Calculations on a-(HfO₂)₀.₈₆₄(Al₂O₃)₀.₁₃₆ with r2SCAN+rVV10 (remark: a learned potential made the glass) yield a mean Born charge (Al) of 3.02 e, a mean Born charge (Hf) of 4.86 e and a mean Born charge (O) of -2.35 e.
With r2SCAN+rVV10, we obtain for a-(TiO₂)₀.₄₆₈(Ta₂O₅)₀.₁₆₉(Y₂O₃)₀.₁₃(ZrO₂)₀.₂₃₄ (remark: a learned potential made the glass) a mean Born charge (O) of -2.56 e, a mean Born charge (Ta) of 6.29 e, a mean Born charge (Ti) of 4.88 e, a mean Born charge (Y) of 4.16 e and a mean Born charge (Zr) of 5.37 e.
With r2SCAN+rVV10, we obtain for a-(SiO₂)₀.₆₃₃(Al₂O₃)₀.₁₃(MgO)₀.₂₃₇ (remark: a learned potential made the glass) a mean Born charge (Al) of 2.69 e, a mean Born charge (Mg) of 2.03 e, a mean Born charge (O) of -1.67 e and a mean Born charge (Si) of 3.14 e.
With r2SCAN+rVV10, we obtain for a-(In₂O₃)₀.₆₆₄(Al₂O₃)₀.₂₀₆(ZnO)₀.₁₃₁ (remark: a learned potential made the glass) a mean Born charge (Al) of 2.80 e, a mean Born charge (In) of 3.23 e, a mean Born charge (O) of -2.09 e and a mean Born charge (Zn) of 2.10 e.
Calculations on a-SiO₂–TiO₂ (92 mol% SiO₂, 8 mol% TiO₂) with r2SCAN+rVV10 (remark: a learned potential made the glass) yield a mean Born charge (O) of -1.65 e, a mean Born charge (Si) of 3.28 e and a mean Born charge (Ti) of 3.58 e.
Calculations on a-Si₄₃N₂₉H₂₈ (2.331 g/cc) with r2SCAN+rVV10 (remark: a learned potential made the glass) yield a mean Born charge (H) of -0.40 e, a mean Born charge (N) of -2.70 e and a mean Born charge (Si) of 2.06 e.
With r2SCAN+rVV10, we obtain for a-Ge₂₄Si₁₆Sb₁₅Te₄₅ (at.%) (remark: a learned potential made the glass) a mean Born charge (Ge) of 1.41 e, a mean Born charge (Sb) of 1.35 e, a mean Born charge (Si) of 1.09 e and a mean Born charge (Te) of -1.63 e.
Calculations on amorphous Hf54Al46 oxynitride with 44% N with r2SCAN+rVV10 (remark: a learned potential made the glass) yield a mean Born charge (Al) of 2.85 e, a mean Born charge (Hf) of 4.64 e, a mean Born charge (N) of -2.92 e and a mean Born charge (O) of -2.40 e.
Calculations on a-Al₀.₅₄Hf₀.₄₆O₁.₀₃N₀.₄₆ with r2SCAN+rVV10 (remark: a learned potential made the glass) yield a mean Born charge (Al) of 2.86 e, a mean Born charge (Hf) of 4.62 e, a mean Born charge (N) of -2.77 e and a mean Born charge (O) of -2.30 e.
With r2SCAN+rVV10, we obtain for a-(In₂O₃)₀.₄₁₈(HfO₂)₀.₃₄(SiO₂)₀.₂₄₁ (remark: a learned potential made the glass) a mean Born charge (Hf) of 4.83 e, a mean Born charge (In) of 3.28 e, a mean Born charge (O) of -2.15 e and a mean Born charge (Si) of 3.34 e.
With r2SCAN+rVV10, we obtain for amorphous Si56B38Ca6 oxide (remark: a learned potential made the glass; the cells have voids) a mean Born charge (B) of 2.24 e, a mean Born charge (Ca) of 2.28 e, a mean Born charge (O) of -1.59 e and a mean Born charge (Si) of 3.20 e.
Calculations on amorphous Sn41Zn34Ga25 oxide with r2SCAN+rVV10 (remark: a learned potential made the glass) yield a mean Born charge (Ga) of 3.03 e, a mean Born charge (O) of -2.05 e, a mean Born charge (Sn) of 4.00 e and a mean Born charge (Zn) of 2.20 e.